First-principles data

Ag1 Cu2 Ge1 (Pm, #6); r2SCAN; average distance from the Ge site to its 12 nearest neighbors: 2.729 angstrom